Computed values

According to LDA, AuCr4InSe8 (space group F-43m, No. 216) (at the lattice parameters of AuInCr4S8) has a net moment of 0.81 μB per atom. According to LDA, Mn2OS (space group R-3m, No. 166) ((10-10)-layered antiferromagnetic order) has a net moment of 0.00 μB per atom. At the HSE06@PBE level, a sheet of MoCl3 (remark: not the ground state) shows a net moment of 0.25 μB per atom. At the PBEsol level, F5Fe4O3 (space group Amm2, No. 38) (uniaxial [010] strain of -1.5%) shows a net moment of 0.03 μB per atom. At the PBE level, CoFe2Pd (space group P4/mmm, No. 123) shows a net moment of 1.88 μB per atom. According to PBE, CdMn2Te4Zn (space group Cm, No. 8) has a net moment of 1.25 μB per atom. At the r2SCAN level, Co5Ge2PdSi (space group Amm2, No. 38) shows a net moment of 0.60 μB per atom. At the revTPSS level, TiMo (space group P4/mmm) shows a net moment of 0.14 μB per atom. According to r2SCAN, Co2O9Ta2Zn2 (space group P-3c1, No. 165) has a net moment of 0.00 μB per atom. According to r2SCAN, O6RuSr2Ti (space group I4/m, No. 87) has a net moment of 0.20 μB per atom. According to PBE, KMnO2 (space group I-4, No. 82) (at the lattice parameters of KCoO2) has a net moment of 0.00 μB per atom. At the r2SCAN level, CrCsFe4O7 (space group Cmc2_1, No. 36) shows a net moment of 0.23 μB per atom. According to PBE, O3V2 (space group Pnma, No. 62) (at the lattice parameters of Ti2O3) has a net moment of 0.69 μB per atom. According to r2SCAN, MoFe2B4 (space group Immm) has a net moment of 0.29 μB per atom. At the PBE level, Fe2Hf (space group Fd-3m, No. 227) shows a net moment of 1.07 μB per atom. Measurements on it find a saturation moment per atom of 0.973 μB (MgCu2 type). According to r2SCAN, T′-phase CuO4Pr2 (+1.6% biaxial strain parallel to (001)) has a net moment of 0.50 μB per atom.